DFT results

Compound  Symmetry  System  Theory  Remark  Pressure coefficient of the transition level's height above the valence band (-1/-2) [meV/GPa]  Pressure coefficient of the transition level's depth below the conduction band (-1/-2) [meV/GPa]
quartz (SiO2)  P3221, No. 154  silver-on-silicon substitution, most stable configuration of each charge state  HSEsol  depends on the cell's size; not checked against measurements  -69  173